Computed values

We ran r²SCAN on the N_O defect in wurtzite ZnO (1/18 substitution) and found that its calculated largest energy gap near the Fermi level is 0.951 eV and its calculated gap between the highest occupied and lowest unoccupied levels is 0.000 eV. Measurements on undoped ZnO (P63mc) find a band gap of 3.2 eV (bulk).
When Ti substituting for Sc (site 1 of 2) in YSc2InN4 in P4mm (1 in 8) is calculated with RPBE (remark: doubtful), the calculated largest energy gap near the Fermi level is 0.234 eV.